A C atom (bonded to 2 H and 2 C; one of 2 alike) of intact adsorbed (benzene)(1,3-cyclohexadiene)ruthenium on bare TiN(100) (coverage 0.86 per nm²) was studied in PBEsol ΔSCF on r²SCAN+rVV10 geometries (remark: not checked against measurements; partly dissociated, with a bond stretched by over 18%; the hole is probably overscreened in this small cell; a charge-transfer final state, so the main line may lie higher), where its core-level C 1s binding-energy shift (relative to C bonded to 2 H and 2 C in gaseous Ru(C6H6)(chd), after adding the adsorbate-free surface's work function) equals -1.27 eV.
Within PBEsol ΔSCF on r²SCAN+rVV10 geometries, a C atom (bonded to 2 H, O and C) of intact adsorbed BuOH on Mo(110) surface with a 1/2 ML (2×1) oxygen overlayer in threefold sites (coverage 0.89 × 10¹⁴ cm⁻²) (remark: not checked against measurements) is found to have a core-level C 1s binding-energy shift (relative to C bonded to 2 H, O and C in gaseous BuOH, after adding the adsorbate-free surface's work function) of -0.46 eV.
A C atom (bonded to 2 H and 2 C) of intact adsorbed EtCOOH on bare CoSi₂(111) slab whose topmost trilayer is Si–Co–Si (coverage 0.91 × 10¹⁴ cm⁻²) was studied in RPBE ΔSCF on r²SCAN+rVV10 geometries (remark: not checked against measurements; at best metastable, as a reacted form is lower; the hole is probably overscreened in this small cell; a charge-transfer final state, so the main line may lie higher), where its core-level C 1s binding-energy shift (relative to C bonded to 2 H and 2 C in gaseous EtCOOH, after adding the adsorbate-free surface's work function) equals -0.18 eV.
A C atom (bonded to H and 2 C; C-C 1.39 to 1.40 Å) of intact adsorbed ZrCp(NMe2)3 on bare α-Al2O3(0001) (coverage 0.73 per nm²) was studied in r²SCAN ΔSCF on r²SCAN+rVV10 geometries (remark: not checked against measurements; partly dissociated, with a bond stretched by over 18%; at best metastable, as a reacted form is lower), where its core-level C 1s binding-energy shift (relative to C bonded to H, 2 C and Zr in gaseous ZrCp(NMe2)3) equals -0.64 eV, its initial-state part of the C 1s shift (relative to C bonded to H, 2 C and Zr in gaseous ZrCp(NMe2)3) equals 0.07 eV and its final-state (screening) part of the C 1s shift (relative to C bonded to H, 2 C and Zr in gaseous ZrCp(NMe2)3) equals -0.71 eV.
Within HSE06 ΔSCF on r²SCAN geometries, Taᵢ in 4H-silicon carbide in P6₃mc (4H polytype, charge +3, atom: C with 3 Si at 1.86 to 1.98 Å and 1 Ta at 1.93 Å, 1.9 Å from the defect) (remark: such values missed their lab check) is found to have a C 1s binding energy shift with respect to the corresponding site in the pristine bulk of 1.60 eV and a C 1s core-level binding energy shift relative to the average over C sites in the perfect crystal of 1.58 eV.
Within r²SCAN ΔSCF on r²SCAN+rVV10 geometries, a C atom (bonded to 3 H and Si; one of 3 alike) of intact adsorbed SiMe3Cl on bare monoclinic ZrO2(-111) (coverage 0.75 per nm²) (remark: not checked against measurements; at best metastable, as a reacted form is lower) is found to have a C 1s XPS chemical shift vs. C bonded to 3 H and one Si in gas-phase TMCS of 0.01 eV, an initial-state part of the C 1s shift (relative to C bonded to 3 H and Si in gaseous SiMe3Cl) of 0.85 eV and a final-state (screening) part of the C 1s shift (relative to C bonded to 3 H and Si in gaseous SiMe3Cl) of -0.84 eV.
Within r²SCAN ΔSCF on r²SCAN+rVV10 geometries, a C atom (bonded to H, O and 2 C) of intact adsorbed iPrOH on bare Cu(111) (coverage 1.14 per nm²) (remark: not checked against measurements) is found to have a core-level C 1s binding-energy shift (relative to C bonded to H, O and 2 C in gaseous iPrOH, after adding the adsorbate-free surface's work function) of -0.96 eV, an initial-state part of the C 1s shift (relative to C bonded to H, O and 2 C in gaseous iPrOH, after adding the adsorbate-free surface's work function) of 1.30 eV and a final-state (screening) part of the C 1s shift (relative to C bonded to H, O and 2 C in gaseous iPrOH, after adding the adsorbate-free surface's work function) of -2.26 eV.
Within HSE06 ΔSCF on r²SCAN+rVV10 geometries, a C atom (in C5H13AlO; bonded to 3 H and Al; one of 2 alike) of reacted AlMe2(OiPr) (inserted into a surface Ge-Si bond) on Si0.5Ge0.5(100)-(2×1), with one H on each dimer atom (coverage 0.82 per nm²) (remark: not checked against measurements; one random arrangement of the alloy; other products may be lower) is found to have a shift in C 1s binding energy from that of C bonded to 3 H and Al in dimethylaluminum isopropoxide (DMAI) vapor of -1.61 eV.
Within HSE06 ΔSCF on r²SCAN geometries, the C_O-C_O associate in beta-gallium oxide in C2/m (charge +2, on the O site with 3 Ga at 1.84 to 1.94 Å, atom: C with 1 C at 1.25 Å and 1 Ga at 2.01 Å, part of the defect) (remark: such values missed their lab check) is found to have a C 1s XPS chemical shift vs. interstitial C (q = +4) of -7.22 eV.
Within r²SCAN ΔSCF, C on N's site next to C on Si's site in beta-Si3N4 in P63/m (charge -1, on the N site with 3 Si at 1.73 to 1.74 Å, atom: C with 1 C at 1.37 Å and 2 N at 1.46 Å, part of the defect) (remark: such values missed their lab check) is found to have a C 1s core-level binding energy shift relative to substitutional C on the Si site in charge state 0 of -2.77 eV, a C 1s BE shift due to initial-state effects, relative to the C-on-Si defect at q = 0 of -2.57 eV and a final-state relaxation contribution to the C 1s BE shift (reference: C on the Si sublattice at charge 0) of -0.20 eV.
A C atom (in C5H5Ru; bonded to H, 2 C and Ru; one of 5 alike) of the adsorbed product of the step RuCp2 → Ru(C5H5)* + C5H5* on (2×2)-O_hcp/Ru(0001) at θ_O = 0.25 (coverage 0.99 × 10¹⁴ cm⁻²) was studied in r²SCAN ΔSCF on r²SCAN+rVV10 geometries (remark: not checked against measurements; the product may have lower forms), where its C 1s XPS chemical shift vs. C bonded to H, 2 C and Ru in RuCp2 vapor with the work function of the adsorbate-free surface added equals -0.34 eV, its initial-state part of the C 1s shift (relative to C bonded to H, 2 C and Ru in gaseous RuCp2, after adding the adsorbate-free surface's work function) equals 1.79 eV and its final-state (screening) part of the C 1s shift (relative to C bonded to H, 2 C and Ru in gaseous RuCp2, after adding the adsorbate-free surface's work function) equals -2.13 eV.
Within HSE06 ΔSCF on r²SCAN+rVV10 geometries, a C atom (in C2H6Al; bonded to 3 H and Al; one of 2 alike) of reacted AlMe3 (split into C2H6AlF (with F from the slab, on F) and CH3 (on Si)) on (2×1)-reconstructed Si(100) surface with each dimer atom capped by one F (coverage 0.85 × 10¹⁴ cm⁻²) (remark: not checked against measurements; other products may be lower) is found to have a shift in C 1s binding energy from that of C bonded to 3 H and Al in gaseous trimethylaluminum (TMA) of -0.47 eV.
Within RPBE ΔSCF on r²SCAN+rVV10 geometries, a C atom (bonded to 3 C and Ru; C-C 1.45 to 1.51 Å, C-Ru 2.29 Å) of intact adsorbed Ru(EtCp)2 on bare (111)-oriented rhodium surface (coverage 1.01 × 10¹⁴ cm⁻²) (remark: not checked against measurements; partly dissociated, with a bond stretched by over 18%) is found to have a core-level C 1s binding-energy shift (relative to C bonded to 3 C and Ru in gaseous Ru(EtCp)2, after adding the adsorbate-free surface's work function) of -0.94 eV.
Within r²SCAN ΔSCF on HSE06 geometries, a C atom (bonded to 3 Si at 1.78 to 1.79 Å; 0.0 Å from the defect's centre; 0.8 Å into the 4H-SiC from the interface at the C face (000-1) of 4H-SiC) at a C dangling bond (backed by three Si) (charge -1; 0.8 Å into the 4H-SiC from the interface at the C face (000-1) of 4H-SiC) in a stack of SiO₂ on the polar planes of SiC (4H polytype, model 2) (remark: atoms' shifts narrowly missed their lab check; one small model of the interface) is found to have a change in the same atom's C 1s binding energy on introducing the defect of -2.43 eV.
Within r²SCAN ΔSCF on r²SCAN+rVV10 geometries, a C atom (bonded to O and 2 C, and to Ru of the surface) of intact adsorbed acetone on bare (110) face of RuAl (coverage 1.00 × 10¹⁴ cm⁻²) (remark: not checked against measurements) is found to have a core-level C 1s binding-energy shift (relative to C bonded to O and 2 C in gaseous acetone, after adding the adsorbate-free surface's work function) of -3.61 eV, an initial-state part of the C 1s shift (relative to C bonded to O and 2 C in gaseous acetone, after adding the adsorbate-free surface's work function) of 0.48 eV and a final-state (screening) part of the C 1s shift (relative to C bonded to O and 2 C in gaseous acetone, after adding the adsorbate-free surface's work function) of -4.09 eV.
Within PBEsol ΔSCF on r²SCAN+rVV10 geometries, a C atom (in C7H6O; bonded to H and 2 C; one of 5 alike) of reacted benzaldehyde (inserted into a surface Si-O bond) on dehydrated amorphous SiO₂ surface exposing strained silicon atoms and bearing 1.4 free OH groups per square nanometer (coverage 0.69 × 10¹⁴ cm⁻²) (remark: not checked against measurements; one small patch, and a learned potential made the glass; the surface is metastable, as it has a lower form; other products may be lower) is found to have a core-level C 1s binding-energy shift (relative to C bonded to H and 2 C in gaseous benzaldehyde, 1.39 and 1.39 Å from its heavy neighbours) of -1.02 eV.
A C atom (bonded to H and 2 C; one of 5 alike) of intact adsorbed aniline on bare (111)-oriented aluminum surface (coverage 0.91 × 10¹⁴ cm⁻²) was studied in r²SCAN ΔSCF on r²SCAN+rVV10 geometries (remark: not checked against measurements), where its C 1s XPS chemical shift, vacuum-referenced by adding the adsorbate-free surface's work function, with respect to C bound to H and 2 C in gas-phase aniline (1.39 and 1.39 Å from its heavy neighbours) equals -1.17 eV, its initial-state part of the C 1s shift (relative to C bonded to H and 2 C in gaseous aniline, 1.39 and 1.39 Å from its heavy neighbours, after adding the adsorbate-free surface's work function) equals 1.27 eV and its final-state (screening) part of the C 1s shift (relative to C bonded to H and 2 C in gaseous aniline, 1.39 and 1.39 Å from its heavy neighbours, after adding the adsorbate-free surface's work function) equals -2.44 eV.
Within r²SCAN ΔSCF on r²SCAN+rVV10 geometries, a C atom (bonded to 3 H and N; C-N 1.46 Å; one of 2 alike) of intact adsorbed SiMe2(NMe2)2 on (2×2) phase of fcc-site O on Ir(111) at 1/4 ML coverage (coverage 0.98 × 10¹⁴ cm⁻²) (remark: not checked against measurements) is found to have a C 1s CLS (reference: C bonded to 3 H and N in gaseous BDMADMS, adsorbate-free surface WF added) of 0.07 eV, an initial-state part of the C 1s shift (relative to C bonded to 3 H and N in gaseous SiMe2(NMe2)2, after adding the adsorbate-free surface's work function) of 1.85 eV and a final-state (screening) part of the C 1s shift (relative to C bonded to 3 H and N in gaseous SiMe2(NMe2)2, after adding the adsorbate-free surface's work function) of -1.78 eV.
Within PBEsol ΔSCF on r²SCAN+rVV10 geometries, a C atom (in C2H6N; bonded to 3 H and N, and to La of the surface; C-N 1.45 Å, C-surface La 3.11 Å) of the adsorbed product of the step Hf(NMe2)4 → Hf(NMe2)3* + NMe2* on clean hexagonal La₂O₃(0001) (coverage 0.83 × 10¹⁴ cm⁻²) (remark: not checked against measurements; the product may have lower forms; a little less sure, as it converged slowly) is found to have a C 1s CLS vs. the C site with one N and 3 H as bonded neighbours in gas-phase TDMAHf of -0.76 eV.
Within HSE06 ΔSCF on r²SCAN+rVV10 geometries, a C atom (bonded to 3 H and O) of intact adsorbed MeOH on bare (100)-oriented germanium surface with asymmetric dimers in a primitive (2×2) pattern (coverage 0.78 × 10¹⁴ cm⁻²) (remark: not checked against measurements; less sure, as electrons probably drifted into a level that the hole pulls down) is found to have a C 1s XPS chemical shift from C bound to 3 H and one O in gaseous methanol of -0.76 eV.
A C atom (in C4H10Al; bonded to 2 H, C and Al; C-C 1.53 Å, C-Al 1.97 Å) of reacted AlEt3 (split into C4H10Al (on O) and C2H5 (on Ga)) on a-InGaZnO₄ (6.9 OH/nm²) (coverage 0.86 × 10¹⁴ cm⁻²) was studied in PBEsol ΔSCF on r²SCAN+rVV10 geometries (remark: not checked against measurements; one small patch, and a learned potential made the glass; the surface is metastable, as it has a lower form; other products may be lower), where its C 1s binding energy shift relative to C bonded to 2 H, C and Al in gas-phase triethylaluminum equals -1.10 eV.
A C atom (bonded to 2 O and C) of intact adsorbed acetic acid on bare NiAl(110) (coverage 1.08 per nm²) was studied in PBEsol ΔSCF on r²SCAN+rVV10 geometries (remark: not checked against measurements; at best metastable, as a reacted form is lower), where its C 1s core-level shift relative to C bonded to 2 O and one C in gas-phase AcOH after adding the work function of the adsorbate-free surface equals -2.60 eV.
A C atom (bonded to 3 H and C) of intact adsorbed EtOH on hydroxylated monoclinic HfO2(-111), with 2.3 terminal OH and 2.3 bridging OH per nm² (coverage 0.76 per nm²) was studied in PBEsol ΔSCF on r²SCAN+rVV10 geometries (remark: not checked against measurements), where its core-level C 1s binding-energy shift (relative to C bonded to 3 H and C in gaseous EtOH) equals -0.44 eV.
A C atom (in C5H7O2; bonded to O and 2 C; one of 2 alike) of reacted acetylacetone (enol) (split into C5H7O2 (on Zn) and H (on O)) on hydroxylated wurtzite ZnO(0001), with 5.6 bridging OH per nm² (coverage 0.92 per nm²) was studied in HSE06 ΔSCF on r²SCAN+rVV10 geometries (remark: not checked against measurements; the slab has an unscreened polarization field; other products may be lower; less sure, as electrons probably drifted into a level that the hole pulls down), where its C 1s XPS chemical shift with respect to the C atom of gaseous acetylacetone that is bonded to O and 2 C and lies 1.25, 1.43 and 1.50 Å from its non-hydrogen neighbours equals -2.37 eV.
Within r²SCAN ΔSCF, the O_C-N_C associate in cubic diamond (carbon) (charge +1, atom: C with 1 O at 1.51 Å and 3 C at 1.51 to 1.54 Å, 1.5 Å from the defect) (remark: such values missed their lab check) is found to have a C 1s core-level shift (CLS) referenced to the ideal bulk crystal of 2.74 eV, a C 1s initial-state CLS vs. defect-free bulk of 2.75 eV and a final-state contribution to the C 1s core-level shift relative to the perfect crystal of -0.01 eV.
A C atom (bonded to 2 H and C, and to Al of the surface) of intact adsorbed C2H4 on bare (10-10) face of AlN (coverage 1.08 × 10¹⁴ cm⁻²) was studied in PBEsol ΔSCF on r²SCAN+rVV10 geometries (remark: not checked against measurements), where its ΔBE(C 1s) vs. C bonded to 2 H and C in C₂H₄(g) equals -2.87 eV.
Within PBEsol ΔSCF on r²SCAN+rVV10 geometries, a C atom (in C2H3O2; bonded to 2 O and C) of reacted acetic acid (split into C2H3O2 (on Mg) and H (on O)) on bare (100) face of MgO (coverage 0.71 × 10¹⁴ cm⁻²) (remark: not checked against measurements; other products may be lower; less sure, as electrons probably drifted into a level that the hole pulls down) is found to have a ΔBE(C 1s) vs. C bonded to 2 O and C in AcOH(g) of -2.40 eV.
Within r²SCAN ΔSCF on r²SCAN+rVV10 geometries, a C atom (in C3H5O2; bonded to 3 H and C) of reacted EtCOOH (split into C3H5O2 (on Ta) and H (on Ta)) on clean (100) facet of the cubic polymorph of TaN (distorted structure) (coverage 0.65 × 10¹⁴ cm⁻²) (remark: not checked against measurements; the thin slab distorts; the surface is metastable, as it has a lower form; the slab is probably too thin, so it may be 0.4 eV off; other products may be lower; the hole is probably overscreened in this small cell; a charge-transfer final state, so the main line may lie higher) is found to have a binding-energy shift of the C 1s photoelectron peak, vacuum-referenced by adding the adsorbate-free surface's work function, relative to C attached to 3 H and one C in gas-phase propanoic acid of -1.29 eV and a final-state (screening) part of the C 1s shift (relative to C bonded to 3 H and C in gaseous EtCOOH, after adding the adsorbate-free surface's work function) of -1.26 eV.